formula; symmetry; case; theory; electron work function [eV]
L12 Pt3In; Pm-3m; (221) surface; r²SCAN; 4.79